## Cs2US2Br4 [C2/m]
HSE06 hybrid DFT results
computed energy band gap: 2.5 eV

## Tl3NdEr2S6 [C2/m]
HSE06 hybrid DFT results
remark: 4f levels left out
computed energy band gap: 2.1 eV

## La2Ti4O11 [C2/c]
HSE06 hybrid DFT results
computed energy band gap: 4.9 eV

## C24H12B2N4O4 [P-1]
HSE06 hybrid DFT results
computed energy band gap: 1.4 eV

## Rh2AuGa [P4/mmm]
HSE06 hybrid DFT results
computed energy band gap: 0.0 eV

## NaLiYCl5 [C2/c]
HSE06 hybrid DFT results
computed energy band gap: 6.3 eV

## Cs2MoBrCl6 [P-1]
r2SCAN+U+rVV10 results
computed energy band gap: 1.0 eV

## potassium yttrium pyrophosphate (KYP2O7) [P2_1/c]
r2SCAN meta-GGA results
computed energy band gap: 5.8 eV

## Ba2CdUO6 [C2/m]
HSE06 hybrid DFT results
computed energy band gap: 3.6 eV

## ordered Hf0.5Ti0.5Si [P2_1/m]
HSE06 hybrid DFT results
computed energy band gap: 0.0 eV

## BiMgO2F [P4mm]
HSE06 hybrid DFT results
computed energy band gap: 3.4 eV

## Ag2Mg2TeO6 [C2/m]
HSE06 hybrid DFT results
computed energy band gap: 2.6 eV

## RbMgMnBr5 [C2/c]
r2SCAN+U+rVV10 results
computed energy band gap: 4.2 eV

## Y2NiCoO6 [P2_1/c]
HSE06 hybrid DFT results
computed energy band gap: 1.8 eV

## RbKTeO3 [P-3]
r2SCAN meta-GGA results
computed energy band gap: 3.9 eV

## Cu3Co(OH)6Cl2 [P2_1]
HSE06 hybrid DFT results
computed energy band gap: 3.5 eV

## Cd2ScNbO6 [P2_1/c]
HSE06 hybrid DFT results
computed energy band gap: 4.3 eV

## GaSn [Pm-3m]
r2SCAN meta-GGA results
computed energy band gap: 0.0 eV

## RhGa2Al [Cmcm]
r2SCAN meta-GGA results
computed energy band gap: 0.0 eV

## MgGaAlF6 [P312]
HSE06 hybrid DFT results
computed energy band gap: 5.9 eV

## KSrScBr6 [P-31c]
HSE06 hybrid DFT results
computed energy band gap: 4.8 eV

## Ba6As3S [P21/c]
r2SCAN+rVV10 results
computed energy band gap: 0.0 eV

## C4H4N6S2 [C2/c]
HSE06 hybrid DFT results
computed energy band gap: 4.7 eV

## Ca2ZnSnF8 [P2/m]
HSE06 hybrid DFT results
computed energy band gap: 4.5 eV

## antimony pentoxide (Sb2O5) [C2/c]
GW (G0W0 from r2SCAN) results
computed energy band gap: 2.7 eV
lab value: Sb2O5 (phase not stated): band gap = 3.0 eV (anodic passive film on the metal)

## CeFe2Si2 [I4/mmm]
HSE06 hybrid DFT results
computed energy band gap: 0.0 eV

## Ca5MnBr12 [C2/m]
HSE06 hybrid DFT results
computed energy band gap: 5.1 eV

## Fr6Co2O5 [Cm]
HSE06 hybrid DFT results
computed energy band gap: 2.1 eV

## NaTl3VCl6 [R-3m]
HSE06 hybrid DFT results
computed energy band gap: 2.7 eV

## SrYbPBr [R3m]
HSE06 hybrid DFT results
computed energy band gap: 1.2 eV

## Ba3In2NpO9 [P-3m1]
HSE06 hybrid DFT results
computed energy band gap: 3.2 eV

## K3Pa2UN6 [C2/m]
HSE06 hybrid DFT results
computed energy band gap: 3.0 eV